Simulation summary

formula & space group & method & volume [Å³/atom] \\
\hline
Mo4S3SeTe4 & P3m1 & rVV10 & 22.4 \\